Computed values

At the HSE06 on r²SCAN geometries level, an In atom (bonded to 5 O at 2.04 to 2.54 Å) in amorphous In-Ga-Zn oxide (In:Ga:Zn = 4:1:1) (defect-free, quenched sample 7) (remark: such values missed their lab check, which had only other elements; a learned potential made the glass) shows a QCC C_Q for In-115 of 182 MHz.

According to optB88-vdW//rev-vdW-DF2, the dissociation of adsorbed Al(CH3)3Cl into adsorbed Al(CH3)2Cl and CH3 on the Al-terminated Ni2Al3(10-11) surface (remark: the same calculation in rev-vdW-DF2 missed its lab check; no saddle, as the path falls straight to the products) has a top of the proposed energy profile, referenced to the adsorbed reactant of 0.21 eV.

According to rev-vdW-DF2, an adlayer of Cp on Mo/Si-terminated tetragonal MoSi2(110) (1.61 nm² cell) (remark: not checked against measurements; the surface itself rearranges; a forced packing, past saturation) has a mean formation energy per adsorbate at 5.6 per nm², against CH4(g) and H2(g) of 6.17 eV.

According to DFT (PBEsol), TiAl3 (No. 139) (D022 structure, in tension along [100], other stresses relaxed) (remark: not checked against measurements) has an engineering tensile strain at peak stress of 12.5 %.

At the HSE06-D3(BJ)//r²SCAN+rVV10 level, the etch reaction SnF4(s) + 2 CH3OH(g) → SnF2(OCH3)2(g) + 2 HF(g) of SnF4 bulk (I4/mmm) (remark: only r2SCAN+rVV10 has a lab check's verdict) shows an energy change of the overall reaction per etched atom of 2.18 eV.

At the CCSD(T)//ωB97X-D3(BJ) level, the gas-phase dissociative ionization e⁻ + Bi(NMe2)3 → Bi(NMe2)2 + NMe2⁺ (rearranged) + 2 e⁻ (remark: not checked against measurements) shows a reaction threshold energy from thermochemistry at 0 K of 7.73 eV.

At the r2SCAN meta-GGA level, Ge_Y-H_i in cubic Y2O3 (No. 206) (charge +2, on the Y site with 6 O at 2.25 to 2.33 Å) shows a Bader charge on a single Y atom at 2.6 Å from the defect centre of 2.22 e, a Bader charge on a single O atom at 3.5 Å from the defect centre of -1.46 e, a q_Bader(O) at 3.8 Å from the defect centre (mean of 2 atoms, lower-valued of 2 distinct sets there) of -1.44 e, a Bader charge of one O atom 3.8 Å from the defect center (higher value of the 2 types at that distance) of -1.40 e, a Bader charge on a single O atom at 3.9 Å from the defect centre of -1.46 e and a Bader charge on a single Y atom at 4.2 Å from the defect centre of 2.20 e.

At the r2SCAN meta-GGA level, the point defect Hg_Ga in cubic GaP (in its lowest form at each charge) (remark: not checked against measurements) shows a (0/−1) acceptor level above the valence band of 0.06 eV, a pressure coefficient of ε(0/-1) − EV of -1 meV/GPa and a rate of change with pressure of EC − ET for the (0/-1) level of -18 meV/GPa.